First-principles data

When an In atom (bonded to 5 O; to 6 O without the defect; 2.39 Å from the defect) at an O vacancy (charge 0; the missing O was bonded to 4 In; nearest metals In at 1.7 Å, In at 2.4 Å, In at 2.5 Å, In at 2.8 Å and Zn at 3.7 Å) in amorphous InZnO_x (In/Zn = 2/1) is calculated with r²SCAN (remark: such values missed their lab check, which had only other elements; a learned potential made the glass; includes a lasting rearrangement of the glass), the ¹¹⁵In NQCC (C_Q) is -71 MHz and the asymmetry parameter η of the electric field gradient tensor is 0.15.